DFT results

Compound	Space group	System	Functional	Formation energy from the elements [eV per atom]
tetragonal ordered YTa0.5Nb0.5O4	P-4m2, no. 115	1 + 1 superlattice	SevenNet-0 (machine-learned potential)	-3.13